Simulation summary

According to CCSD(T)//ωB97X-D3(BJ), the gas-phase DI process e⁻ + IrF<sub>2</sub>(NH<sub>2</sub>) → 2e⁻ + IrF<sub>2</sub>⁺ + NH<sub>2</sub> (remark: not checked against measurements) has a thermodynamic energy threshold E<sub>thr</sub> at 0 K of 13.23 eV. At the r2SCAN-D4//ωB97X-D3(BJ) level, the gas-phase DI process e⁻ + PH(OH) → 2e⁻ + PH⁺ + OH (remark: not checked against measurements) shows a thermodynamic energy threshold E<sub>thr</sub> at 0 K of 14.11 eV. At the PBE0-D3(BJ)//ωB97X-D3(BJ) level, the gas-phase dissociative electron attachment e⁻ + ZnCl(OCH2CF3) → ZnCl + OCH2CF3⁻ (remark: not checked against measurements) shows a thermodynamic energy threshold E<sub>thr</sub> at 0 K of 1.18 eV. At the PBE0-D3(BJ)//ωB97X-D3(BJ) level, the gas-phase dissociative ionization e⁻ + YCl3(NHMe2) → YCl2(NHMe2)⁺ + Cl + 2 e⁻ (remark: not checked against measurements) shows a thermodynamic energy threshold E<sub>thr</sub> at 0 K of 11.06 eV.